PW91 gives a neutral H interstitial in Au (space group Fm-3m) (27-atom cell) (remark: doubtful) a DOS within ~0.4 eV of EF of 0.279 states/eV per atom.
GGA-PBEsol gives a neutral lithium interstitial in tungsten disulphide (WS2) (space group P63/mmc, No. 194) (24-atom cell, W-rich growth conditions) (remark: doubtful: it includes the strain energy of another functional's geometry) a formation energy of -0.1 eV.
r²SCAN gives HfSnS4 (space group I-4m2, No. 119) a cell volume per atom of 25 Å^3/atom.
AM05 gives the neutral boron vacancy in MoAlB MAB phase (30-atom supercell) a DOS within ~0.4 eV of EF of 0.235 states/eV per atom.
AM05 predicts that neutral germanium on the lead site in PbSi2Ge3 (space group P3m1, No. 156) (24 atoms per supercell, pure elements as reference) (remark: doubtful: it includes the strain energy of another functional's geometry) has a formation energy of -0.6 eV.
PET-OMat-S (machine-learned potential) gives the (010) surface of Ag2Cu3Al5 (space group C2/m) (8.3 Å film) a surface formation energy of 1.1 J/m^2.
MACE-MPA-0 (machine-learned potential) predicts that a neutral Au-on-Na antisite in NaAu2 (space group I41/amd) (under -0.5% of biaxial strain in the (001) plane, 24-atom cell, Na-rich) has a formation energy of 1.9 eV.
PET-OMat-S (machine-learned potential) predicts that a neutral C vacancy (next to 3 C and 1 Si) in SiC3 (space group R3m) (under -0.75% of biaxial strain in the (0001) plane ({111} on the underlying cubic axes), 28-atom cell, Si-rich) has a formation energy of 2.5 eV.
GGA-PBEsol gives a substitutional tin impurity at the silicon site (next to 9 Si, 2 Ta and 3 W) in Ta2WSi6 (space group C222, No. 21) (16.7% Sn doping) a DOS within ~0.4 eV of EF of 0.274 states/eV per atom.
HSE06@PBE predicts that a sheet of SnBiSbTe4 (space group P21/m) (1 layer) has a calculated minimum direct band gap of 1.122 eV.
GGA-PBE predicts that the (11-20) surface of Al5P3Sb2 (space group R3m) (4.1 Å film) has a surface formation energy of 0.5 J/m^2.
GGA-PBEsol gives the (111) surface of L12 Ni3Fe (space group Pm-3m) (6.1 Å film) a net magnetization of 1.3 μ_B/atom.
PBE+D3 predicts that the (110) face of ordered Ge0.5Si0.5O2 (space group C2221, No. 20) (slab thickness = 15.2 Å) has an E_vac − E_VBM of 8.1 eV.
RPBE predicts that a substitutional sulfur impurity at the bromine site in ordered LiCl0.6Br0.4 (space group R-3m, No. 166) (1 out of 8) (remark: doubtful: the moment doesn't fit the electron count, so bands are partly filled on this k-mesh) has a total spin magnetic moment of the cell of 0.783 Bohr magnetons and a maximum atom-resolved spin moment of 0.342 Bohr magnetons.
r2SCAN+D3(BJ) predicts that a substitutional silicon impurity at the gallium site (site 2 of 2) in 2H epsilon-gallium(II) selenide (1 out of 16) has a substitution energy E_sub of 2.1 eV.
r2SCAN+rVV10 gives K2PbP3 (space group R-3m) (remark: doubtful: it includes the strain energy of another functional's geometry) a mixing energy relative to KPb2 and KP2 in the Fd-3m structure of -31.09 meV per atom.